Within r2SCAN+U, the (10-1) surface of MnFeF5 in C2/c is found to have an ionization energy of 6.84 eV.
a Mo2B2O9(0 0 1) slab in C2, no. 5 was studied in DFT-r2SCAN, where its ionization energy equals 8.53 eV.
Within r2SCAN+rVV10, a HgZnSn2Sb4(1 0 0) slab in I-4, no. 82 is found to have an ionization energy of 4.94 eV.
Within DFT-r2SCAN, the (10-10) surface of VO in P63/mmc is found to have an ionization energy of 3.97 eV.
a Li2BON(1 1 1) slab in Pmmn, no. 59 was studied in DFT-r2SCAN, where its ionization energy equals 4.56 eV.
Within DFT-r2SCAN, a LiSi2N3(1 1 0) slab in Pbcn, no. 60 is found to have an ionization energy of 5.48 eV.
Within DFT-r2SCAN, a Ca2MgS3(1 0 1) slab in Pnma, no. 62 is found to have an ionization energy of 4.87 eV.
a NaSb(1 0 0) slab in P2_1/c, no. 14 was studied in r2SCAN+rVV10, where its ionization energy equals 3.57 eV.